Calculated properties

## cubic PoO2 in Fm-3m, cubic
r2SCAN+rVV10 results
net magnetization: 0.00 Bohr magnetons per atom

## hexagonal antiperovskite Ba3SbN
r²SCAN results
net magnetization: 0.00 Bohr magnetons per atom

## Cu3TaTeS3 in R3m
HSE results
net magnetization: 0.00 Bohr magnetons per atom

## trigonal BaMgO2 in P3121, trigonal
r2SCAN+U results
net magnetization: 0.00 Bohr magnetons per atom

## hexagonal ThCoH2 in P63/mmc, hexagonal
r²SCAN results
net magnetization: 0.00 Bohr magnetons per atom

## cubic RhPtGe in F-43m, cubic
r²SCAN results
net magnetization: 0.00 Bohr magnetons per atom

## tetragonal Hg3BeS4 in I-42m, tetragonal
r²SCAN results
net magnetization: 0.00 Bohr magnetons per atom

## rhombohedral RhIr6 in R-3, rhombohedral
r²SCAN results
net magnetization: 0.00 Bohr magnetons per atom

## monoclinic K2Cd3Te4 in Pm, monoclinic
r2SCAN+rVV10 results
net magnetization: 0.00 Bohr magnetons per atom

## PbMg15Sb8N24 in P1
r2SCANh results
net magnetization: 0.00 Bohr magnetons per atom

## monoclinic ZnSc3GaAl2O10 in C2/c, monoclinic
r²SCAN results
net magnetization: 0.00 Bohr magnetons per atom

## CsAuTeS2 in C2/m
r2SCAN+rVV10 results
net magnetization: 0.00 Bohr magnetons per atom

## cubic CaAg3Zn2V2O12 in Pn-3, cubic
r²SCAN results
remark: the magnetic order is undecided
net magnetization: 0.05 Bohr magnetons per atom

## ScTaO4 in P21/c
r2SCAN+rVV10 results
net magnetization: 0.00 Bohr magnetons per atom

## hexagonal YAuGe in P63mc, hexagonal
r²SCAN results
net magnetization: 0.00 Bohr magnetons per atom

## orthorhombic MgHfO3 in Pna21, orthorhombic
r²SCAN results
net magnetization: 0.00 Bohr magnetons per atom

## cubic MgPtIn in F-43m, cubic
r²SCAN results
net magnetization: 0.00 Bohr magnetons per atom

## rhombohedral Pt33Te31 in R3m, rhombohedral
r2SCAN+rVV10 results
net magnetization: 0.00 Bohr magnetons per atom

## tetragonal K9Hg5TlTe5 in P42/m, tetragonal
r2SCAN+rVV10 results
net magnetization: 0.00 Bohr magnetons per atom

## tetragonal AgCuBeGeTe4 in I-4, tetragonal
HSE results
net magnetization: 0.00 Bohr magnetons per atom

## Ta2Co2GeSi in P-4m2
r²SCAN results
net magnetization: 0.00 Bohr magnetons per atom

## monoclinic CsGaH3 in C2/m, monoclinic
r²SCAN results
net magnetization: 0.00 Bohr magnetons per atom

## CsTa3Si6N12 in P-62m
r²SCAN results
remark: the magnetic order is undecided
net magnetization: 0.02 Bohr magnetons per atom

## TlCa2Mo2ReO12 in P2/c
r²SCAN results
net magnetization: 0.00 Bohr magnetons per atom